First-principles data

With DFT (r2SCAN), we obtain for Al₂NiFe₄ in R-3m, rhombohedral (pressure: 2 GPa) a magnetic moment of 1.29 μB/atom.
Calculations on IrBa₄S₆ in R-3c, rhombohedral with DFT-LDA (remark: doubtful: it includes the strain energy of another functional's geometry) yield a formation energy from the elements of -1.84 eV atom⁻¹.
Calculations on SiGe₇P₁₆ in R-3, rhombohedral with DFT (r2SCAN) yield an average volume per atom of 17.4 Å^3/atom.
Calculations on RhKCl₆ in R-3, rhombohedral with BEEF-vdW yield a formation energy from the elements of -0.86 eV atom⁻¹.
With SevenNet-0 (machine-learned potential), we obtain for Pt₄ScEu₃ in P4/mmm, tetragonal an average volume per atom of 22.1 Å^3/atom.
With DFT (PBEsol), we obtain for Ag₂Ba₃P₄ in C2/m, monoclinic an average volume per atom of 24.2 Å^3/atom.
Calculations on Co₂Ru₃ in I4/mmm, tetragonal (+2.4% strain applied along the [001] axis) with HSEsol yield a calculated Eg of 0.00 eV.
With DFT (r2SCAN), we obtain for Mo₄Cr₂Ta₃ in P-3m1, trigonal (+0.75% strain applied along the [1-100] axis) a D(E) averaged from about 0.2 eV below to about 0.2 eV above EF of 0.560 states/eV per atom, an elastic strain energy of 0.583 meV per atom and a longitudinal stress in uniaxial tension (+) or compression (−) of 1.594 GPa.
With r2SCAN+D3(BJ), we obtain for C₂H₄N₄ in P2₁/c, monoclinic (pressure: 1 GPa) a longest H–neighbour distance in the first coordination sphere of 1.040 Å and a (V − V0)/V0 of -5.152 %.
With B3LYP, we obtain for C₁₀H₇Sb₃ in P-1, triclinic (remark: doubtful: the k-mesh, or the interpolation on it, may be too coarse) a calculated minimum direct band gap of 1.639 eV.
Calculations on Cr₇Ge in I4/mmm, tetragonal with PET-OMat-S (machine-learned potential) (remark: without LO-TO splitting) yield a highest Γ-point phonon frequency of 319 cm^-1.
Calculations on Pd₁₂MnHf₃ in P4/mmm, tetragonal with DFT (r2SCAN) yield a lattice parameter a of 3.967 Å, a cell length c of 15.84 Å, a density ρ of 12.44 g cm⁻³, a mean nearest-neighbor separation of 2.778 Å, a minimum first-shell distance around Hf of 2.742 Å and a longest Hf–neighbour distance in the first coordination sphere of 2.869 Å.
With DFT (PBEsol), we obtain for CoRh₃Ru₄ in Pm, monoclinic a lattice parameter a of 4.630 Å, a unit-cell edge length b of 2.673 Å, a cell length c of 8.453 Å, a density ρ of 12.26 g cm⁻³, a mean nearest-neighbor separation of 2.594 Å and a conventional-cell β of 90.01 °.
Calculations on InCu₄Ca in F-43m, cubic with DFT (r2SCAN) yield a D(E) averaged from about 0.2 eV below to about 0.2 eV above EF of 0.432 states/eV per atom.
With hybrid DFT (HSE06), we obtain for Sn₂CuAuPd₄ in Pmmm, orthorhombic an average volume per atom of 16.2 Å^3/atom.
Calculations on Fe3SnCd2 in P4/mmm with hybrid DFT (HSE06) (remark: doubtful: it includes the strain energy of another functional's geometry) yield a formation energy from the elements of 0.46 eV atom⁻¹.